Simulation summary

Crystal & Space group & Case & Method & Remark & Result \\
\hline
Ca2NCl & R-3m & - & GLLB-SC & doubtful & harmonic mean of the directional hole effective masses 3.778 m₀ \\
PbZn7O8 & P3m1 & +4.5% biaxial strain in the (0001) plane & r2SCAN & - & harmonic mean of the directional hole effective masses 1.367 m₀; ⟨σ_∥⟩ (tension positive) 7.909 GPa \\